First-principles data

Crystal & Space group & System & Method & Remark & Result \\
\hline
regular Si-N bond near the Si4O5N2/Si(001) interface & - & 0.9 Å into the Si from interface 1, total charge 0, reaction: Si-N + H2 → Si-H + H-N & HISS & one path at one site in one model; not checked against measurements & IS energy referenced to the separated reactants, neutral site and gas-phase H2 1.62 eV; ETS − E(site⁰) − E(H2, gas) 3.26 eV; relative energy of the final state (zero: separated neutral site and H2 gas molecule) 0.74 eV \\
initially bare Al(111), then modified (added O: 3.6 per nm²) & - & recoil ejection of O from the surface, kick along the outward normal to the O atom, which has 3 O-Al bonds to the surface and is outermost, 0.83 nm² cell at 0 K, one trajectory after a recoil of 9.299 eV & r²SCAN molecular dynamics & - & local magnetic moment in the atomic spheres of the O at 5.19 fs 0.00 Bohr magnetons; local magnetic moment in the atomic spheres of the O at 11.05 fs 0.00 Bohr magnetons; local magnetic moment in the atomic spheres of the O at 17.09 fs 0.00 Bohr magnetons; local magnetic moment in the atomic spheres of the O at 26.59 fs 0.98 Bohr magnetons; local magnetic moment in the atomic spheres of the O at 38.77 fs 1.14 Bohr magnetons; local magnetic moment in the atomic spheres of the O at 51.27 fs 1.23 Bohr magnetons \\
a-InZnO (In:Zn = 1:1) & - & Zn atom (neighbours O at 1.93, 1.97 and 2.06 Å; H at 1.70 Å; nearest metal Zn at 2.79 Å; 1.7 Å from the defect) at an O vacancy holding two H (charge +2; as one H on metal and a hydroxyl; the missing O was bonded to 2 In and 2 Zn; nearest metals Zn at 1.9 Å, In at 2.1 Å, Zn at 2.6 Å, In at 3.0 Å and In at 3.6 Å) & HSE06 on r²SCAN geometries & such values missed their lab check; a learned potential made the glass; the sign means little, as η is near 1 & zinc-67 quadrupolar coupling C_Q 13.4 MHz; ηQ 0.94 \\
Si2N2O & Cmc2_1, No. 36 & Ge atom occupying a Si lattice site, in the q = -2 charge state & r2SCAN meta-GGA & such values missed their lab check; metastable, as the same atoms form a lower defect & initial-state O 1s core-level shift ΔEB with respect to the perfect crystal for the atom at 1.7 Å from the defect centre -2.33 eV; initial-state EB(defective) − EB(pristine) for N 1s, averaged over 2 atoms 1.8 Å from the defect center -2.12 eV; initial-state N 1s core-level shift ΔEB with respect to the perfect crystal for the atom at 2.5 Å from the defect centre -3.93 eV; initial-state Si 2p core-level shift ΔEB with respect to the perfect crystal for the atom at 2.8 Å from the defect centre -1.50 eV; initial-state Si 2p core-level shift ΔEB with respect to the perfect crystal for the atom at 2.9 Å from the defect centre -1.44 eV; initial-state Si 2p core-level shift ΔEB with respect to the perfect crystal for the atom at 3.0 Å from the defect centre -1.54 eV \\
wurtzite GaN & - & complex formed by a P atom occupying a N lattice site and a Ca atom occupying a Ga lattice site, net magnetization 1 μB (q = +2), 0 μB (q = +1), metastable geometry for q = +2 & DD-r²SCAN & it has rearranged away from the named sites; one charge is never the lowest (negative U) & (2+/+) charge transition level above the VBM 0.29 eV; (2+/+) charge transition level below the CBM 3.40 eV \\
surface reaction CHCCHCO_ads → CHCCH_ads + CO_ads at the Al/Ru-terminated (110) surface of RuAl & - & - & optB88-vdW//rev-vdW-DF2 & the same calculation in rev-vdW-DF2 missed its lab check & activation energy (Ea) relative to the adsorbed reactant state 0.71 eV; TS energy vs. gas-phase reactant -3.38 eV \\
HfO2 & Pca2_1, No. 29 & complex formed by a Si atom occupying a Hf lattice site and a Mg atom occupying a Hf lattice site, charge -1, spin 1/2, about C1 symmetry, nucleus: O with 1 Mg at 2.03 Å and 2 Hf at 2.04 to 2.11 Å, 2.98 Å from the atom with the most spin & r²SCAN on HSE06 geometries & this charge is never the stable one; the electron may be partly the host's own & eQV_zz/h at the ¹⁷O nucleus 1.29 MHz; net spin within the atom's Voronoi cell 0.025 electrons \\
α-cristobalite SiO2(101) with 4.9 single silanols per nm² & - & band of the antisymmetric C-H stretch of CH3 bonded to N (the lower in wavenumber of 2 such; 6 modes per cell) at the reacting site after the step Hf-O-H* + Hf(NMe2)4 → Hf-O-Hf(NMe2)3* + HNMe2 (earlier: HfCl4 binds at O-H and loses Cl as HCl, then H2O replaces the grafted group's Cl with OH, releasing HCl (three times)), 1.6 nm² cell & rev-vdW-DF2 & not checked against measurements; the product may have lower forms & infrared intensity I⊥ (per cell, field perpendicular to the surface plane) 61 km/mol \\
free-standing wz-GaN(0001) (bulk space group P6_3mc, thickness of 7 cation layers) & - & p(2×2), +P face capped with 3 OH⁻ and −P face with 3 H⁺, 1 In on Ga sites per 35 Å², dopants in the top cation layer of the −P face & r²SCAN+rVV10 & not checked against measurements; sensitive to the arrangement of H; the k-mesh can miss a band edge & ionization potential of the positively poled surface 5.12 eV; E_vac − E_VBM at the negative polar surface 4.14 eV; electron affinity (positive polarization face) 2.99 eV; χ (P⁻ surface) 2.01 eV; calculated bandgap energy (counting any surface states) 2.13 eV \\
wurtzite AlN & P6_3mc, No. 186 & Cr atom occupying an Al lattice site, charge +2, spin 1/2, about Cs symmetry, nucleus: Cr with 4 N at 1.79 to 1.81 Å, part of the defect and with the most spin & r²SCAN on HSE06 geometries & transition-metal guests' couplings missed their lab check; the orbital term is left out, and may be large; in a test radical the isotropic part was over 25% off the all-electron value & axial part (A∥ − A_iso)/2 of the ⁵³Cr hyperfine tensor 22.2 MHz \\
MoS2 & - & Mo knock-on, 2H phase, S coordination 6, 150 atoms, 0 K, r2SCAN+rVV10 a and c, Miller-Bravais recoil direction [-0.32 1 -0.68 -0.47], 16° from the nearest bond, impact parameter 0.7 Å relative to the S atom 2.3 Å ahead & r²SCAN molecular dynamics & not checked against measurements; from the kinematics of one head-on collision with a free atom & minimum hydrogen ion kinetic energy to reach the recoil threshold for any stable defect 525 eV; minimum helium ion kinetic energy to reach the recoil threshold for any stable defect 140 eV; minimum boron ion kinetic energy to reach the recoil threshold for any stable defect 59.3 eV; minimum fluorine ion kinetic energy to reach the recoil threshold for any stable defect 39.1 eV; minimum argon ion kinetic energy to reach the recoil threshold for any stable defect 26.0 eV; minimum arsenic ion kinetic energy to reach the recoil threshold for any stable defect 21.9 eV \\
alpha-Ge & - & substitutional W dopant, at the measured lattice, charge -1, spin 1/2, about D2d symmetry, nucleus: Ge with 1 W at 2.45 Å and 3 Ge at 2.45 to 2.46 Å, 2.45 Å from the atom with the most spin, mean of 4 alike & HSE06 hybrid DFT & the isotropic part lacks core polarization & smallest-magnitude principal value of the ⁷³Ge hyperfine tensor 18.6 MHz; intermediate-magnitude principal value of the ⁷³Ge hyperfine tensor 18.8 MHz; germanium-73 hyperfine interaction along the principal axis of strongest coupling 20.0 MHz \\
β-Si3N4(0001) slab capped with 6.0 OH/nm² and 6.0 NH/nm² & - & etch step (*N)2(*NH)SiF + HF(g) + NH3(g) → (*N)(*NH)SiF2 + *NH + NH3(g) (HF breaking the Si-N back bond (to *N), with NH3 as the proton's relay), 1.50 nm² surface cell & transition-state theory on HSE06-D3(BJ)//r²SCAN+rVV10 & r2SCAN+rVV10 missed its lab check on barriers; a proton is already shared or passed in the adsorbed state; the products lie above the transition state; the surface is metastable, as it has a lower form & log10 of the forward rate constant (s⁻¹) at 250 °C, starting from the adsorbed reactant 1.7; log10 of the forward rate constant (s⁻¹) at 600 °C, starting from the adsorbed reactant 6.4 \\
diamond(100)-(2×1) surface whose dimer atoms each carry one H & - & etch step (*C)2(*CH)CH + Cl(g) → (*C)2(*CH)C• + HCl(g) (Cl• taking H), 1.01 nm² surface cell & rev-vdW-DF2//r²SCAN+rVV10 & not checked against measurements; the gas has taken charge in one state, which semilocal DFT tends to put too low; without the halogen atom's spin-orbit coupling & ΔE_ads before reaction (negative if bound) -1.04 eV \\
cubic Y2O3 & Ia-3, No. 206 & Cu atom occupying an Y lattice site, charge +1, spin 1/2, on the Y site with 6 O at a mean 2.28 Å, about C1 symmetry, nucleus: O with 3 Y at 2.27 to 2.37 Å, with the most spin & HSE06 hybrid DFT & - & net p-electron spin within the atom's projector augmented-wave sphere 0.667 electrons \\
amorphous oxide with a metal composition of In:Ga:Zn = 2:1:3 & - & Zn atom (bonded to 4 O; 3.10 Å from the defect) at an O vacancy holding one H (charge +1; as H on metal; the missing O was bonded to 1 In, 1 Ga and 1 Zn; nearest metals Zn at 1.9 Å, In at 2.2 Å, In at 3.0 Å, Zn at 3.1 Å and Zn at 3.1 Å) & HSE06 on r²SCAN geometries & such values missed their lab check; a learned potential made the glass; includes a lasting rearrangement of the glass; the sign means little, as η is near 1 & zinc-67 quadrupolar coupling C_Q -18.2 MHz \\
clean MgO(100) & - & N atom (bonded to 2 C and Hf, and to Mg of the surface; one of 3 alike) of intact adsorbed Hf(NEtMe)4, surface coverage 0.71 nm⁻² & HSE06 ΔSCF on r²SCAN+rVV10 geometries & its lab check passed, but had no case like this & N 1s core ionization energy (relative to the vacuum level of the surface with no adsorbate, calibrated using one experimental peak) 402.33 eV \\
transfer of the cyclo-CCHCHCHCHCH ligand from the Mo adatom of Mo(cyclo-CCHCHCHCHCH)* to the Mo(321) surface & - & - & harmonic transition-state theory on r²SCAN+rVV10//rev-vdW-DF2 & the same calculation in rev-vdW-DF2 missed its lab check on barriers; an adsorbate's ring lies on the surface, and has nearly left its metal; the barrier may be far too high, as the path may not begin at the reactant's lowest pose & log10 of the forward rate coefficient in s⁻¹ at 200 °C -2.2; log10 of the forward rate coefficient in s⁻¹ at 300 °C 0.3; log10 of the forward rate coefficient in s⁻¹ at 400 °C 2.2 \\
a-GaZnO (Ga:Zn = 5:1) & - & O atom (of those within 4 Å) whose 1s level changes most at an O vacancy (charge 0) & LAK ΔSCF on r²SCAN geometries & not checked against measurements; a learned potential made the glass; some sites include a lasting rearrangement of the glass & mean shift in O 1s core-electron binding energy (ΔCEBE) across the 7 sites whose first coordination shell is 3 Ga, measured from the O average in the defect-free film -0.23 eV; average O 1s BE shift for the 3 sites with 3 Ga and 1 Zn nearest neighbors (vs. the O mean in the defect-free film) -0.08 eV \\
otherwise uncovered Si0.5Ge0.5(001)-2×1, commensurate with the silicon lattice at −2.0% strain & - & reaction PHC(CH3)3* → PC(CH3)3* + H* (decomposition of an adsorbed fragment; the group's H moves to a surface Ge atom that is three or more bonds from its site, and its P atom bonds to a surface Si atom that is two bonds from its site) at the two atoms of one dimer (Si-PHC(CH3)3 and Si-H), 2.36 nm² surface cell & transition-state theory on rev-vdW-DF2//r²SCAN+rVV10 & r2SCAN+rVV10 missed its lab check on barriers; may be too high, as neighbouring dimers tilt alike at a saddle; one random arrangement of the alloy & log10[k(400 °C)/s⁻¹] 6.2; log10[k(600 °C)/s⁻¹] 7.7; log10[k(800 °C)/s⁻¹] 8.7; log10[k(1000 °C)/s⁻¹] 9.4 \\
single Sc-for-Al substitution 4.4 Å under the mixed Al–Ir termination of IrAl(110) & - & - & rev-vdW-DF2 & - & Sc z-coordinate relative to the top atoms of the clean slab (positive towards vacuum) -4.35 Å; Sc displacement from the ideal lattice site 0.04 Å; r(Sc–nearest Ir) 2.63 Å; r(Sc–nearest Al) 2.98 Å; net Bader charge of Sc 1.46 e; greatest distance moved by a host atom 0.12 Å \\
a Ga dangling bond (backed by three N) near the interface of SiO2 on the polar faces of Al0.25Ga0.75N & - & 0.6 Å into the Al0.25Ga0.75N from interface 1, the metal face, (0001), of Al0.25Ga0.75N against SiO2, total charge 0, reaction: among the atoms of Ga-H + H′2, a step that breaks Ga-H and H-H and forms Ga-O and H-H & HSE06 hybrid DFT & one path at one site in one model; the H2 is bound to the site; not checked against measurements & energy of the initial state with respect to a lone neutral passivated site and a free H2 molecule -0.26 eV \\
amorphous In-Ga-Zn oxide (In:Ga:Zn = 2:3:1) & - & O atom (bonded to 1 In and 2 Ga; 2.99 Å from the defect) at an O vacancy (charge 0; the missing O was bonded to 1 In and 2 Ga; nearest metals Ga at 1.5 Å, In at 1.9 Å, Ga at 2.4 Å, Ga at 3.3 Å and Ga at 3.7 Å) & LAK on r²SCAN geometries & such values missed their lab check; a learned potential made the glass & ¹⁷O quadrupolar coupling constant C_Q 2.71 MHz \\
amorphous oxide with a metal composition of In:Ga:Zn = 3:1:2 & - & In atom (bonded to 6 O; 3.86 Å from the defect) at an O vacancy holding one H (charge +1; as H on metal; the missing O was bonded to 1 In and 2 Zn; nearest metals Zn at 1.9 Å, Zn at 2.0 Å, In at 2.1 Å, In at 3.3 Å and Ga at 3.4 Å) & r2SCAN meta-GGA & not checked against measurements; a learned potential made the glass; without the cell's charged background, about 0.2 eV higher per unit of positive charge; with the core hole its sign may differ & In 1s binding energy shift without final-state effects, relative to the In average in the defect-free film -0.22 eV; In 1s binding energy shift in the initial-state approximation, relative to the same atom without the defect 0.02 eV \\